At the LDA level, Mo2NbZrS8 in P-6m2, no. 187 shows a DOS near E_F (about ±0.4 eV) of 0.322 states/eV per atom. At the LDA level, Ta2TiSe4 in C2/m, no. 12 shows a net magnetization of 0.13 μB/atom. At the rVV10 level, NbHfS4 in P2/m, no. 10 shows a DOS near E_F (about ±0.2 eV) of 0.442 states/eV per atom. According to HSE06, H4MnO2F2 in C2/m, no. 12 has a largest local spin magnetic moment μ_spin of 4.256 μB and a median photon energy hν for optical transitions of 16.46 eV. At the rVV10 level, RuF2Cl2 in Cmmm (remark: not the ground state) shows a net magnetization of 0.40 μB/atom. At the SOGGA level, InAg6Ni2 in Immm, no. 71 shows a DOS near E_F (about ±0.2 eV) of 0.399 states/eV per atom. At the r²SCAN+D3(BJ) level, C28H20N2O4 in C2/c, no. 15 (pressure: 1.5 GPa) shows a lowest Γ-point phonon frequency excluding acoustic modes (imaginary reported as negative) of 38.73 cm^-1. As measured, ScAg (Pm-3m) has a = 3.412 Å (CsCl type, 298 K). At the PBEsol level, B2 ScAg shows an a of 3.383 Å, a density ρ of 6.556 g cm⁻³, a mean nearest-neighbour (NN) spacing of 2.930 Å, a smallest first-neighbour distance of silver of 2.930 Å and a first-shell Ag bond distance (max.) of 2.930 Å. At the N12 level, ZnHgSSe in Cm, no. 8 shows a calculated energy band gap of 0.34 eV. According to AM05, Cu4AgS4 in P-3m1, no. 164 has a DOS near E_F (about ±0.2 eV) of 0.249 states/eV per atom. At the PET-OMat-S (machine-learned potential) level, AuScSr2S6 in Fm-3m, no. 225 shows a ΔH_f of -0.97 eV atom⁻¹. According to PET-OMAD-S (machine-learned potential), CdPd6Sb in P4/mmm, no. 123 (remark: without LO-TO splitting) has a top zone-centre optical mode of 204 cm^-1. At the PBEsol level, U2Rh2Ga in P4/mbm shows a DOS near E_F (about ±0.2 eV) of 2.193 states/eV per atom, a spin polarization around the Fermi energy of 48.01 %, a modulus of rigidity (Hill average) of 33.87 GPa, an E_VRH of 94.43 GPa, a single-crystal elastic constant C11 of 189.5 GPa and a single-crystal elastic constant C12 of 107.8 GPa. At the LDA level, NbW in Cmmm shows a DOS near E_F (about ±0.4 eV) of 0.741 states/eV per atom. At the HSE06 level, B6P3NSb2 in P3m1, no. 156 (remark: doubtful: it includes the strain energy of another functional's geometry) shows a ΔH_f of 0.17 eV atom⁻¹. At the MS-B86bl level, HfW4Si3C8 in P3m1 shows a ΔH_f of 0.37 eV atom⁻¹. According to SCAN+rVV10, NiSrBaSbO6 in F-43m, no. 216 (-2% biaxial strain parallel to (001)) has a DOS near E_F (about ±0.2 eV) of 0.174 states/eV per atom. At the LDA level, RbHfBr3 in P63/mmc shows a lowest Γ-point phonon frequency excluding acoustic modes (imaginary reported as negative) of -34.58 cm^-1. At the GLLB-SC level, WOBr4 in I4, no. 79 (-2.25% biaxial strain parallel to (001)) shows an electron effective mass of 1.10 m₀. At the PBEsol level, TiZr3Se8 in Cmmm, no. 65 (ε = +3% along [010], all other strain components zero) shows an energy relative to the unstrained structure of 9.988 meV atom⁻¹ and a uniaxial stress (tension positive) of 4.181 GPa. According to LDA, Pd3Y2Zn in P4/mmm, no. 123 (remark: doubtful: the k-mesh, or the interpolation on it, may be too coarse) has a DOS near E_F (about ±0.2 eV) of 0.483 states/eV per atom. At the r2SCAN level, Cr3Ge in Fm-3m, no. 225 shows a net magnetization of 0.50 μB/atom. At the mBEEF level, RhSc2Mg in P4/mmm, no. 123 (remark: doubtful) shows a ⟨v_F⟩ of 3.487 10⁵ m/s. At the vdW-DF-C09 level, Al2NaS3I in Cm, no. 8 (remark: doubtful) shows an electron effective mass of 0.39 m₀.